Simulation summary

monoclinic Ge2Si5 in Cm, under 1 GPa by PBEsol → cell volume per atom 20.6 Å3/atom
MgSn5As4 in P-42m by PET-OMAD-S (machine-learned potential) → cell volume per atom 29.4 Å3/atom